compound, space group, system, method, remark, result
TiIrGe, "F-43m, cubic", -, HISS+SOC, -, "near-Fermi-level density of states (DOS, window half-width ≈ 0.2 eV) 0.945 states/eV per atom; mean Fermi speed 2.813 10⁵ m/s"
MoFeCoSi, "F-43m, cubic", -, HSE, -, "near-Fermi-level density of states (DOS, window half-width ≈ 0.2 eV) 0.411 states/eV per atom; near-EF spin polarization 86.89 %; Hill shear modulus 72.41 GPa; E_VRH 195.5 GPa; elastic stiffness coefficient c11 260.6 GPa; elastic stiffness coefficient c12 196.0 GPa"
L12 Ni₃Ge, -, -4.5% biaxial strain in the (111) plane, rSCAN, "doubtful: the average over energy may be far from the value at the Fermi level itself, and can even change the other way", "near-Fermi-level density of states (DOS, window half-width ≈ 0.2 eV) 0.516 states/eV per atom"
ZrHf₃C₄, "Pmmm, orthorhombic", -, GGA-PBEsol, -, "near-Fermi-level density of states (DOS, window half-width ≈ 0.2 eV) 0.143 states/eV per atom"
ZrPtSe₂Te₂, "P3m1, trigonal", +1.5% uniaxial strain along [11-20], optB88-vdW, -, "near-Fermi-level density of states (DOS, window half-width ≈ 0.2 eV) 0.228 states/eV per atom"
Hf2CrN, Immm, on the lattice of Hf2TiN, PBEsol+SOC, -, "near-Fermi-level density of states (DOS, window half-width ≈ 0.2 eV) 0.766 states/eV per atom; maximum atom-resolved spin moment 1.975 μ_B; magnitude of the largest atomic orbital magnetic moment 0.029 μ_B"
ScInOSe₂, "P4/nmm, tetragonal", -, GGA-PBEsol, -, "near-Fermi-level density of states (DOS, window half-width ≈ 0.2 eV) 0.305 states/eV per atom; Hill shear modulus 23.06 GPa; E_VRH 60.27 GPa; ν_VRH 0.307; isotropic aggregate VP 3.867 km s⁻¹; shear sound speed (polycrystalline) 2.040 km s⁻¹"
Zr2P2O, C2/m, -, r2SCAN+SOC, -, "near-Fermi-level density of states (DOS, window half-width ≈ 0.2 eV) 0.147 states/eV per atom"
W₂IrNi, "Pmm2, orthorhombic", -, MS-B86bl, -, "near-Fermi-level density of states (DOS, window half-width ≈ 0.2 eV) 0.629 states/eV per atom; mean Fermi speed 4.315 10⁵ m/s"
BaMgAuGa₂, "Imm2, orthorhombic", -, LDA, -, "near-Fermi-level density of states (DOS, window half-width ≈ 0.2 eV) 0.485 states/eV per atom"
Ir₂CuTa, "Fm-3m, cubic", -, HSE, -, "near-Fermi-level density of states (DOS, window half-width ≈ 0.2 eV) 0.106 states/eV per atom; Hill shear modulus 103.7 GPa; E_VRH 277.8 GPa; elastic stiffness coefficient c11 348.1 GPa; elastic stiffness coefficient c12 256.7 GPa; elastic stiffness coefficient c44 177.9 GPa"
beta-molybdenum digermanide, -, "-3.6% uniaxial strain along [100], other dimensions held", r²SCAN, -, "near-Fermi-level density of states (DOS, window half-width ≈ 0.2 eV) 0.195 states/eV per atom; mean Fermi speed 4.198 10⁵ m/s; E_strain 22.05 meV atom⁻¹; uniaxial stress σ (positive in tension) -13.41 GPa"
TiGaAl, "P-6m2, hexagonal", -, HSE, -, "near-Fermi-level density of states (DOS, window half-width ≈ 0.2 eV) 0.578 states/eV per atom; mean Fermi speed 4.190 10⁵ m/s"
LiNbCu₄, "F-43m, cubic", -, GGA-PBEsol, -, "near-Fermi-level density of states (DOS, window half-width ≈ 0.2 eV) 0.672 states/eV per atom; Hill shear modulus 62.17 GPa; E_VRH 162.5 GPa; elastic stiffness coefficient c11 201.9 GPa; elastic stiffness coefficient c12 109.9 GPa; elastic stiffness coefficient c44 76.06 GPa"
SrIrO3, Imma, -, rMGGAC, -, "near-Fermi-level density of states (DOS, window half-width ≈ 0.2 eV) 0.765 states/eV per atom"
Hf2ZrN, Cmmm, +1.2% uniaxial strain along [010], HSE, -, "near-Fermi-level density of states (DOS, window half-width ≈ 0.2 eV) 0.313 states/eV per atom; mean Fermi speed 5.124 10⁵ m/s; E_strain 1.800 meV atom⁻¹; uniaxial stress σ (positive in tension) 2.678 GPa"